First-principles data

transition-state theory on rev-vdW-DF2//r2SCAN+rVV10 predicts that H2 adsorbed on a full inhibitor layer of methanesulfonic acid (bound by MeSO3H → CH3SO3* + ½ H2; 5.4 per nm²) on bare Cu(111) surface (at a gas pressure of 10 Pa, in a 1.48 nm² simulation cell) (remark: r2SCAN+rVV10 missed its lab check on layers' densities and losses) has a log10 of the equilibrium fractional coverage by the intact molecule at 250 °C, ignoring reactions of -12.2.